formula	space group	case	method	surface formation energy [J/m^2]	experiment
Cu	R-3m	(0001) surface, 12.4 Å film	PBEsol	1.66	Cu (Fm-3m): mean surface energy = 1.67 J/m² (near melting point)